Simulation summary

PET-OMat-S (machine-learned potential) run on Hf3Nb2C2N3 in Imm2, #44 finished: bulk modulus = 259 GPa
MACE-MPA-0 (machine-learned potential) run on rocksalt ZrN finished: bulk modulus = 250 GPa; vs expt.: bulk modulus = 248 GPa
r2SCAN meta-GGA run on AlGaAsSb in Pm, #6 finished: bulk modulus = 62 GPa
SevenNet-0 (machine-learned potential) run on lanthanum yttrium aluminum oxide (LaY5Al2O12) in Cm, #8 finished: bulk modulus = 130 GPa
MACE-MPA-0 (machine-learned potential) run on TaMo3Ge4Si4 in I4mm finished: bulk modulus = 185 GPa
PET-OMat-S (machine-learned potential) run on K6Cl5Br in C2/m finished: bulk modulus = 15 GPa
PET-OMAD-S (machine-learned potential) run on ordered In0.75Ga0.25Sb in P-43m, #215 finished: bulk modulus = 42 GPa
PET-OMat-S (machine-learned potential) run on NiPdSi2 in Pmn21 finished: bulk modulus = 150 GPa
MACE-MPA-0 (machine-learned potential) run on ordered Cd0.5Zn0.5O in Cmmm, #65 finished: bulk modulus = 101 GPa
PET-OMAD-S (machine-learned potential) run on SrZn2Cu3 intermetallic in P6/mmm, #191 finished: bulk modulus = 78 GPa
GGA-PBEsol run on zinc oxide (ZnO) in F-43m, #216 finished: bulk modulus = 145 GPa; vs expt.: ZnO (wurtzite, P63mc): bulk modulus = 142.4 GPa
MACE-MPA-0 (machine-learned potential) run on D024 ThPd3 finished: bulk modulus = 146 GPa
GGA-PBEsol run on Li2SrGeS4 in I-42m finished: bulk modulus = 45 GPa
MACE-MPA-0+D3(BJ) (machine-learned potential) run on sodium tantalum oxide (NaTaO3) in R-3, #148 finished: bulk modulus = 84 GPa
PET-OMAD-S (machine-learned potential) run on Hf2Zr2Si4SeS3 in I4mm, #107 finished: bulk modulus = 130 GPa
MEAM (force field) run on Co3Pd in Pm-3m finished: bulk modulus = 285 GPa